First-principles data

A C atom (bonded to H, 2 C and Ru; one of 5 alike) of intact adsorbed (benzene)(1,3-cyclohexadiene)ruthenium on clean TiN(100) slab (coverage 0.86 per nm²) was studied in r²SCAN on r²SCAN+rVV10 geometries (remark: partly dissociated, with a bond stretched by over 18%), where its ground-state partial charge on C from Bader analysis equals -0.07 e, its QTAIM charge of C in the presence of the core hole, including the hole's charge equals -1.11 e, its increase in the adsorbate's Bader electron population with the core hole (an overestimate of the charge transfer) equals 0.76 and its spread of the C 1s initial-state shifts across like atoms (highest minus lowest) equals 0.48 eV.
a 5-layer stack of WSe2 in AbA BcB CbC BaB AbA stacking (sites lettered from the bottom, anions in capitals) was studied in rev-vdW-DF2 with spin-orbit coupling (remark: not checked against measurements), where its CBM at 0.56 of Γ→K vs. vacuum (top surface) equals -4.131 eV, its layer-projected weight of the conduction band minimum (CBM) on layer 1 from the bottom equals 20 %, its layer-projected weight of the conduction band minimum (CBM) on layer 2 from the bottom equals 31 %, its layer-projected weight of the conduction band minimum (CBM) on layer 3 from the bottom equals 31 %, its layer-projected weight of the conduction band minimum (CBM) on layer 4 from the bottom equals 15 % and its layer-projected weight of the conduction band minimum (CBM) on layer 5 from the bottom equals 4 %.
Within HISS, the (Mg_Si + V_C) complex in 4H-SiC (on the hexagonal site of Si and the quasi-cubic site of C, net spin 1 μB at charge +1 and 0 μB at charge 0) (remark: such values missed their lab check) is found to have a relaxation energy in charge state +1, from the equilibrium geometry of charge state 0 of 0.46 eV, a Huang–Rhys factor for lattice relaxation after the charge-state change 0 → +1, evaluated in charge state +1 of 7.2, an effective vibrational energy ħΩ of the charge +1 state along the +1/0 configuration coordinate of 57 meV, a relaxation energy in charge state 0, from the equilibrium geometry of charge state +1 of 0.53 eV, a Huang–Rhys factor for lattice relaxation after the charge-state change +1 → 0, evaluated in charge state 0 of 7.7 and an effective vibrational energy ħΩ of the charge 0 state along the +1/0 configuration coordinate of 63 meV.
the surface reaction Al(CH3CH(CH2)CH3)3(ads) + TiCl4(ads) → Al(CH3CH(CH2)CH3)3Cl(ads) + TiCl3(ads) on Al-terminated Al3Ti(110) was studied in harmonic transition-state theory on rev-vdW-DF2 (remark: this method missed its lab check on barriers; the saddle is only one stage's, and another may be higher; DFT didn't follow the whole path), where its log10 of the forward rate constant in s⁻¹ at 200 °C, per site at unit coverages equals -0.3, its log10 of the forward rate constant in s⁻¹ at 300 °C, per site at unit coverages equals 2.2, its log10 of the forward rate constant in s⁻¹ at 400 °C, per site at unit coverages equals 4.0 and its log10 of the reverse rate constant in s⁻¹ at 300 °C, per site at unit coverages equals 3.5.
Within r²SCAN, an O atom (bonded to 2 In and 1 Ga; 3.27 Å from the defect) at an O vacancy (charge 0; the missing O was bonded to 1 In, 1 Ga and 2 Zn; nearest metals Ga at 1.5 Å, Zn at 1.7 Å, In at 2.3 Å, Zn at 2.6 Å and Zn at 3.3 Å) in am-InGaZnO4 (remark: not checked against measurements; a learned potential made the glass; with the core hole its sign may differ) is found to have a ΔEB(O 1s, initial state) with respect to the pristine-film O average of -0.26 eV and an initial-state O 1s core-level binding energy shift relative to the same atom in the defect-free structure of 0.07 eV.
the B–Ar pair (neutral atoms, isolated) (lowest electronic state found, spin-unrestricted) was studied in scalar-relativistic r²SCAN, where its excess of α over β electrons at an interatomic distance of 0.3 Å equals 1, its excess of α over β electrons at an interatomic distance of 0.35 Å equals 1, its excess of α over β electrons at an interatomic distance of 0.4 Å equals 1, its excess of α over β electrons at an interatomic distance of 0.45 Å equals 1, its excess of α over β electrons at an interatomic distance of 0.5 Å equals 1 and its excess of α over β electrons at an interatomic distance of 0.6 Å equals 3.
interstitial fluorine in amorphous indium zinc oxide (In:Zn = 1:3) (at a site where it rests at charge -1 as a fluoride ion, with F bonded to In at 2.15 Å, Zn at 2.16 Å, Zn at 2.24 Å, Fermi level at the conduction band minimum, against ½F2) was studied in HISS (remark: a learned potential made the glass; not checked against measurements; one site in one model), where its formation energy in charge state -1 equals -3.42 eV.
vacant O site near the boundary between non-crystalline HfO2 and non-crystalline In3GaZn2O8 (0.1 Å into the amorphous HfO2 from interface 1, total charge +2, reaction: H in the O vacancy + H on a nearby anion → the vacancy + H2) was studied in HISS + transition-state theory with a kT/h prefactor (remark: one path at one site in one model; the products have a lower arrangement; not checked against measurements), where its log10 k_−1 (k_−1 in s⁻¹, reverse step, ZPE-corrected) at 125 °C equals 9.1 and its log10 k_−1 (k_−1 in s⁻¹, reverse step, ZPE-corrected) at 400 °C equals 10.9.
Within transition-state theory on rev-vdW-DF2//r²SCAN+rVV10, the reaction Ru(tmm)(CO)3 → Ru(tmm)(CO)2* + CO (Ru(tmm)(CO)3 = tricarbonyl(trimethylenemethane)ruthenium) on β-Si3N4(0001) with 6.0 OH and 6.0 NH per nm² (1.50 nm² cell, gas at 10 Pa) (remark: this method missed its lab check on sticking probabilities; the slab has a lower form; with estimated vibrations) is found to have a log10(r_net / s⁻¹) per site at 150 °C, competing reactions neglected of -15.4, a log10(r_net / s⁻¹) per site at 250 °C, competing reactions neglected of -12.5, a log10(r_net / s⁻¹) per site at 350 °C, competing reactions neglected of -10.5 and a log10(r_net / s⁻¹) per site at 450 °C, competing reactions neglected of -9.0.
an isolated pair of neutral K and Sn atoms (lowest electronic state found, spin-unrestricted) was studied in scalar-relativistic CCSD(T) (remark: unlike r2SCAN's), where its excess of α over β electrons at an interatomic distance of 0.9 Å equals 1.
Within PBE0-D3(BJ)//ωB97X-D3(BJ), the complex formed between SiCl(CH3)3 and Si(O)(OSiH3)3 in the gas phase before they react to yield SiCl(CH2)(CH3)2 and Si(OH)(OSiH3)3 (doublet; second reactant: a molecular model of a non-bridging oxygen, which is an Si-O radical; surface modeled: silica) (remark: not checked against measurements) is found to have a H(298 K) − ΣH(free reactants, 298 K) of -28.1 kJ/mol.
Within r²SCAN, wurtzite AlN alloyed with Ca and Ta at 16.7% and 8.33% of the cation sites, respectively (stress-free, one quasi-random Al36Ca8Ta4N48 cell) (remark: the same calculation in HSE06 missed its lab check) is found to have a computed bandgap (counting any defect levels) of 2.0 eV.
Randomly placed interstitial B atoms in Ta (space group Im-3m) (6.0 per 100 lattice sites, atoms at rest, averaged over directions) was studied in LDA + Kubo-Greenwood on PBEsol geometries (remark: not checked against measurements), where its residual resistivity ρ0 equals 32.3 μΩ cm and its concentration-normalised residual resistivity of the defects equals 5.4 μΩ cm per % of sites.
hexagonal wurtzite AlN containing scandium on 33.3% of cation sites, arranged as whole columns along [0001] (stress-free, Al32Sc16N48 cell) was studied in r²SCAN, where its a equals 3.262 angstrom and its cell parameter c equals 5.023 angstrom.
Within HISS, interstitial H in diamond cubic Si (space group Fd-3m) (net spin 1 μB at charge 0 and 0 μB at charge -1, in a metastable form at charge 0) (remark: one charge is never the lowest (negative U); such barriers missed their lab check, and real ones can be far lower) is found to have a height of the crossing point above the initial-state minimum in the configuration coordinate diagram, electron capture at q = 0 of 0.58 eV and an activation barrier for capture of an electron at charge 0, Marcus model of 0.47 eV.
Within r²SCAN-D4//ωB97X-D3(BJ), the gas-phase dissociative ionization e⁻ + AlH(iPr) → AlH⁺ + iPr + 2 e⁻ (remark: not checked against measurements) is found to have a 0 K thermochemical limit for the reaction of 9.62 eV.
Within ωB97M-V//ωB97X-D3(BJ), the fragmentation pathway [ScCl3(CO)]⁺ → ScCl2(CO) + [Cl]⁺ (gas phase) (remark: not checked against measurements) is found to have a dissociation energy at 0 K of 7.15 eV.
Within optB88-vdW//rev-vdW-DF2, N2/NiSi2(111) (Si-terminated) (remark: the same calculation in rev-vdW-DF2 missed its lab check) is found to have an adsorption energy E_ads (negative = bound) of -0.13 eV and a ΔE_form (ref. NH3(g) and H2(g)) of 1.42 eV.
A freestanding 0.46-nm-thick (111)-oriented thin film of Mo3Al (space group #223) (7 atomic layers, both faces Al-terminated) was studied in r²SCAN, where its g(EF), electronic density of states per atom at the Fermi level equals 0.831 states/(eV atom).
Within PBE0-D3(BJ), the gas-phase reaction Rh(allyl)(C2H4)2 → Rh(C2H4)2 + allyl is found to have a shortest Rh-C bond length to the leaving ligand in the reactant of 2.133 angstrom, a d_max(Rh-C) to the leaving ligand in the reactant of 2.169 angstrom, a total Wiberg-Mayer bond index to the leaving ligand of 1.21, a q_Bader(leaving ligand) in the reactant of -0.17 e and a non-ZPE-corrected dissociation energy to fragments in their unrelaxed geometries of 352 kJ/mol.
a vacancy on the Se site of free-standing puckered single-layer SnSe was studied in HSE (remark: not checked against measurements), where its uncharged defect formation energy with solid selenium as the reservoir equals 2.17 eV, its formation energy of the neutral defect under Sn-rich conditions equals 1.38 eV and its formation energy of the neutral defect under Se-rich conditions equals 2.17 eV.
the reaction Mo(NH)(OH)Cl* → Mo(NH)Cl* + OH* on Mo/N-terminated β-Mo2N(001) was studied in rev-vdW-DF2, where its dTS(Mo-O), breaking bond equals 3.05 angstrom, its rigid-slab imaginary frequency at the first-order saddle point, given as a positive number equals 93 1/cm, its net Bader charge of the adsorbate at the transition state equals -1.16 e and its zero-point vibrational energy correction to the forward reaction barrier equals -0.04 eV.
Within r²SCAN ΔSCF on HSE06 geometries, a Si atom (bonded to 2 O at 1.64 to 1.65 Å and 2 Si at 2.32 to 2.35 Å; 0.6 Å from the defect's centre; 0.9 Å into the Si from the interface) at a regular Si-Si bond with added F (charge 0; spin moment 1 μB; 0.5 Å into the Si from the interface) in a stack of structural model 3 of SiO2 on (001)-oriented Si (remark: atoms' shifts narrowly missed their lab check; one small model of the interface; the mean of any spin-split line; the passivant doesn't stay bonded at the defect; the named bond stays whole, and another breaks; the frozen core made Si's shifts 12% too large in test molecules) is found to have an EB(Si 2p, with defect) − EB(Si 2p, same atom without defect) of 0.13 eV.
CsCl-type OsSi ((110) top surface, current in that plane and perpendicular to [001], single crystal with fully diffuse surfaces) was studied in r²SCAN + a Boltzmann size-effect model (remark: not checked against measurements; its bulk resistivity comes from a calculation that missed its lab check), where its electrical resistivity as a 5 nm thin film at 295 K equals 23.7 μΩ cm, its electrical resistivity as a 10 nm thin film at 295 K equals 15.3 μΩ cm and its electrical resistivity as a 20 nm thin film at 295 K equals 10.4 μΩ cm.
An As_O center in α-quartz SiO2 was studied in DD-RSH-CAM, where its shortest As–O bond length, q = +5 equals 1.83 angstrom, its Δr(As) from the lattice site, q = +5 equals 1.58 angstrom, its shortest As–O bond length, q = +4 equals 1.85 angstrom, its Δr(As) from the lattice site, q = +4 equals 1.27 angstrom, its shortest As–O bond length, q = +3 equals 1.93 angstrom and its Δr(As) from the lattice site, q = +3 equals 1.38 angstrom.
Within ωB97X-D3(BJ), gaseous MoCl5(OH)⁻ (doublet, anion of: pentachloro(hydroxo)molybdenum) is found to have a zero-point energy of 0.547 eV, a lowest harmonic vibrational frequency of 74 1/cm and a maximum harmonic wavenumber ν̃_max of 3777 1/cm.
Within LAK on r²SCAN geometries, an In atom (bonded to 5 O; to 6 O without the defect; 2.64 Å from the defect) at an O vacancy (charge 0; the missing O was bonded to 3 In and 1 Ga; nearest metals In at 2.1 Å, In at 2.1 Å, Ga at 2.2 Å, In at 2.4 Å and In at 2.6 Å) in amorphous 3:1:1 indium-gallium-zinc oxide (remark: such values missed their lab check, which had only other elements; a learned potential made the glass; it may ionize in a larger cell) is found to have a QCC C_Q for In-115 of -142 MHz.
The reaction N-H* + AlBr3 → N-AlBr2* + HBr (first ligand exchange) on AlN(10-10) surface terminated by one NH2 per top-layer Al and one H per top-layer N (0.93 nm² cell) was studied in RPBE//r²SCAN+rVV10 (remark: not checked against measurements), where its adsorption energy prior to reaction, negative for binding equals -0.95 eV, its reaction energy ΔE, separated reactants → separated products equals -0.29 eV, its energy of the separated products relative to the separated reactants, at the best site found equals -0.39 eV, its reaction energy ΔE, separated reactants → adsorbed products (before desorption) equals -0.99 eV and its desorption energy E_des (gaseous product) equals 0.70 eV.
Mn on Ga's site at the inversion domain boundary of the type IDB* on (10-10) in GaN (space group P63mc) (charge -1) was studied in PBEsol on r²SCAN geometries (remark: not checked against measurements), where its segregation energy at the site closest to the fault plane (negative = bound) equals -0.079 eV.
Within r²SCAN+rVV10//rev-vdW-DF2, the reaction Mo((CH3)3CN)2(N(CH3)2)2* → Mo((CH3)3CN)2(CH3NCH2)(N(CH3)2)* + H* on Mo(110) precovered with 3.4 C2H5 per nm² (1.75 nm² cell) (remark: the same calculation in rev-vdW-DF2 missed its lab check on clean surfaces' barriers; the layer rearranges into a higher form than its reference, and a lower one may exist) is found to have an ETS − EIS, with the adsorbed reactant as initial state of 0.50 eV, an ETS relative to the gas-phase reactant of -2.34 eV and a ΔEa,app (covered − clean), with gas-phase reference states of 2.49 eV.
gaseous GeMe2Br2 (name: dibromodimethylgermane) was studied in ωB97M-V//ωB97X-D3(BJ), where its cation relaxation energy (E_relaxed − E_neutral geometry) equals -0.75 eV.
Within r²SCAN ΔSCF on r²SCAN+rVV10 geometries, a surface Ta atom (bonded to 5 N, and to N of the adsorbate; 0.1 Å below the adsorbate-free surface's top heavy atom) beside intact adsorbed N2O on clean, distorted cubic TaN(100) surface (coverage 0.65 per nm²) (remark: its lab check passed, but had no case like this; the thin slab distorts; the surface is metastable, as it has a lower form; the slab is probably too thin, so it may be 0.4 eV off; its calibration, in a metal, may not carry over; at best metastable, as a reacted form is lower) is found to have an EB(Ta 4f7/2) (EF = 0, calibrated to one experimental line) of 24.32 eV.